CaMn6Sn6 in P6/mmm, no. 191
functional: r²SCAN
shear modulus: 47 GPa
Young's modulus: 111 GPa

HPO3 in P21
functional: r2SCAN+U+rVV10
shear modulus: 21 GPa
Young's modulus: 49 GPa

BaTi3O7 in P2_1/m, no. 11
functional: r²SCAN
shear modulus: 64 GPa
Young's modulus: 161 GPa

Li3Nb2WO6 in P-1, no. 2
functional: r²SCAN
shear modulus: 107 GPa
Young's modulus: 264 GPa

B4AsP3 in P3m1, no. 156
functional: r2SCAN+rVV10
shear modulus: 164 GPa
Young's modulus: 370 GPa

W4SbAs2Se8 in P-1
functional: r2SCAN+D4
shear modulus: 20 GPa
Young's modulus: 51 GPa

MnFe3SiSe2Cl2 in P3m1, no. 156
functional: r²SCAN
shear modulus: 12 GPa
Young's modulus: 32 GPa

ZrCuGe in I4/mmm, no. 139
functional: GGA-PBEsol
shear modulus: 87 GPa
Young's modulus: 219 GPa

Cu17AlP9 in I-4m2, no. 119
functional: r²SCAN
shear modulus: 49 GPa
Young's modulus: 130 GPa

KAu5 in P6/mmm, no. 191
functional: r²SCAN
shear modulus: 31 GPa
Young's modulus: 83 GPa

KLa3In2Te3 in P3m1
functional: r2SCAN+rVV10
shear modulus: 24 GPa
Young's modulus: 61 GPa

VFeOsAl in F-43m, no. 216
functional: r²SCAN
shear modulus: 150 GPa
Young's modulus: 378 GPa

Sc8Zr4Co2Ru3Al in Immm, no. 71
functional: r²SCAN
shear modulus: 42 GPa
Young's modulus: 109 GPa

Cu2Ti8O17 in P-1, no. 2
functional: r2SCAN+U
shear modulus: 24 GPa
Young's modulus: 62 GPa

LaBiMgGeO6 in R3
functional: r2SCAN+U
shear modulus: 82 GPa
Young's modulus: 207 GPa

full-Heusler Mn2TiSi
functional: r²SCAN
shear modulus: 105 GPa
Young's modulus: 272 GPa